Zr6AuAg(100) [I4/mmm], t_film = 11.2 Å by r2SCAN => mean distance to the closest neighbouring atom 2.965 Å, z_max − z_min of the slab's atomic positions 9.070 Å, smallest interatomic separation 2.870 Å
Zr4CSb2As, thin (11-20)-oriented layer, approximately 7 Å thick, with Bi on the outermost Sb sites by PBEsol => mean distance to the closest neighbouring atom 2.520 Å, out-of-plane distance between the outermost atoms 6.280 Å, nearest-neighbour separation between a substitutional atom and the host film 2.930 Å